Computed values

monoclinic Al₅NAs₄ [Cm, monoclinic], (010) slab, 3.8 Å film by PBEsol → specific surface energy 0.6 J/m2
orthorhombic iron antimonide (FeSb₄) [C222₁, orthorhombic] by HSE06 → calculated largest energy gap near the Fermi level 0.936 eV, calculated energy separation between the highest filled and lowest empty states 0.936 eV
tetragonal MgWRh₆ intermetallic [P4/mmm, tetragonal], neutral tungsten-on-rhodium antisite defect (W_Rh) (site 1 of 2), 32-atom cell by OFR2 → density of states N(E) averaged over approximately EF ± 0.4 eV 0.813 states/eV per atom
tungsten arsenide (W₅As₄), (110) film, about 14 Å thick, with Sb for the outermost As by PBEsol → mean nearest-neighbour distance 2.548 Å, thickness between the outermost atoms 12.51 Å, nearest-neighbor distance between a substituted site and the rest of the film 2.825 Å
monoclinic titanium oxide (Ti₆O) [C2/m, monoclinic] by r2SCAN → unit-cell edge length a 5.109 Å, cell length b 8.848 Å, unit-cell edge length c 4.736 Å
orthorhombic Hg₄CdSeTe₄ [Imm2, orthorhombic], (010) slab, 4.6 Å film by HISS → conduction band minimum below the vacuum level 3.8 eV
tetragonal Mg₅PtZn₄ intermetallic [P4/mmm, tetragonal] by OFR2 → density of states N(E) averaged over approximately EF ± 0.4 eV 0.297 states/eV per atom
monoclinic GaBPSb [Cm, monoclinic], germanium-for-phosphorus substitution (Ge_P) (next to 1 B), 1 in 6 by r2SCAN → unit-cell edge length a 19.66 Å, cell length b 3.728 Å, unit-cell edge length c 6.665 Å, average nearest-neighbor distance at the doped site 2.045 Å, atomic volume change ΔΩ/Ω0 0.886 %
cubic cesium zirconium chloride [Fm3̄m, cubic], (110) slab, 14.6 Å film by HSEsol → valence band maximum below the vacuum level 8.1 eV
monoclinic K₂IBr₃ [C2/m, monoclinic] by PBEsol → density ρ 2.998 g/cm^3, mean nearest-neighbour distance 2.981 Å, unit-cell edge length a 8.658 Å, cell length b 4.864 Å, ⟨dNN⟩ for Br 2.917 Å, ⟨dNN⟩ for I 2.701 Å
MgScGa [Pnma], (001) surface, 8.3 Å film by r2SCAN → specific surface energy 1.4 J/m2
tetragonal cesium copper fluoride (CsCuF₃) [P4/mbm, tetragonal], (101) slab, 11.7 Å film by r²SCAN+D3(BJ) (remark: doubtful: it includes the strain energy of another functional's geometry) → specific surface energy 0.5 J/m2
tetragonal Sc₅As₄S [I4/m, tetragonal], (110) slab, 12.0 Å film by HISS → calculated E_gap 0.0 eV
cubic Ni₄CuIn intermetallic [F4̄3m, cubic], neutral indium-on-nickel antisite defect (In_Ni), 24-atom cell, from the pure elements by LDA (remark: not the ground state; doubtful: it includes the strain energy of another functional's geometry) → E_form 0.7 eV
rhombohedral silver copper sulfide (Ag₄CuS₂) [R3̄m, rhombohedral] by PBEsol → volume 17 Å³/atom
tetragonal Al₂SiTe [I4̄2d, tetragonal], (110) slab, 18.9 Å film by r²SCAN+SOC → calculated min. direct gap 1.123 eV
monoclinic TiHfNb₄Ta₄C₁₀ [P2/m, monoclinic] by PBEsol → volume 11 Å³/atom
monoclinic tantalum ruthenium selenide (Ta₃RuSe₈) [Cm, monoclinic], neutral ruthenium-on-selenium antisite defect (Ru_Se) (site 1 of 4), 24-atom cell, from the pure elements by rVV10 (remark: doubtful: it relaxed to a cell whose proportions differ from the given one's by over 8%) → E_form 3.7 eV
Mo5Ag [C2/m], (110) surface, 7.7 Å film by BEEF-vdW → density of states N(E) averaged over approximately EF ± 0.2 eV 0.876 states/eV per atom
cubic iron arsenide (Fe₃As) [Pm3̄m, cubic], (111) slab, 6.2 Å film by HSEsol → calculated E_gap 0.0 eV
Au8Zn2Sn [C2/m], (100) surface, 21.2 Å film by PBEsol → calculated E_gap 0.0 eV
Fe2CoPtB2 [Fmm2], (110) surface, 5.5 Å film by r2SCAN → net magnetic moment μ 1.1 μ_B/atom
indium nitride, sodium-for-indium substitution (Na_In), 1 in 24 by vdW-DF-cx (remark: doubtful: the moment doesn't fit the electron count, so bands are partly filled on this k-mesh) → total spin magnetic moment of the cell 1.857 μB, largest local magnetic moment (spin contribution) 0.239 μB
monoclinic lutetium scandium tantalum oxide (LuScTa₂O₈) [P2, monoclinic], neutral tantalum vacancy (V_Ta) (site 1 of 2), 24-atom cell by r2SCAN → average outward breathing displacement of the defect's nearest neighbours 0.044 Å, maximum host-atom displacement Δr_max 0.832 Å
tetragonal Ti₂Pt₉Pd intermetallic [P4/mmm, tetragonal], copper-for-platinum substitution (Cu_Pt) (site 3 of 4), 1 in 18 by HSE06 → substitution energy 0.4 eV
monoclinic scandium vanadium oxide (Sc₂V₂O₇) [C2/m, monoclinic], titanium-for-scandium substitution (Ti_Sc), 1 in 6 by HSE06 → calculated largest energy gap near the Fermi level 2.004 eV, calculated energy separation between the highest filled and lowest empty states 0.468 eV, total spin magnetic moment of the cell 7 μB, largest local magnetic moment (spin contribution) 1.228 μB
rhombohedral Cr₃Cu₂SbS₈ [R3̄m, rhombohedral], zinc-for-copper substitution (Zn_Cu), 1 in 4 by PBEsol → density of states N(E) averaged over approximately EF ± 0.4 eV 0.305 states/eV per atom, spin polarisation near the Fermi level 50.81 %, total spin magnetic moment of the cell 16.39 μB, largest local magnetic moment (spin contribution) 2.604 μB
tetragonal hafnium palladium silicide (Hf₂PdSi₂) [P4/mbm, tetragonal], titanium-for-hafnium substitution (Ti_Hf), 1 in 12 by PBEsol → substitution energy 0.2 eV
Ba2Sc2O5 [C2/c], H substituting for O (site 2 of 4), 1 in 20 by N12 (remark: doubtful: the run may have ended in a false, metastable or unconverged electronic or spin state) → calculated largest energy gap near the Fermi level 2.337 eV, calculated energy separation between the highest filled and lowest empty states 0.000 eV
orthorhombic gadolinium aluminum oxide (Gd₃AlO₆) [Cmc2₁, orthorhombic], neutral aluminum vacancy (V_Al), 40-atom cell by PBEsol (remark: doubtful) → average outward breathing displacement of the defect's nearest neighbours 0.345 Å, maximum host-atom displacement Δr_max 0.412 Å
BeZnS2 [Pmn21], (010) surface, 14.5 Å film by HSE06 → valence band maximum below the vacuum level 6.6 eV
L10 IrNb, scandium-for-iridium substitution (Sc_Ir), 1 in 16 by HSE06 → density of states N(E) averaged over approximately EF ± 0.4 eV 0.567 states/eV per atom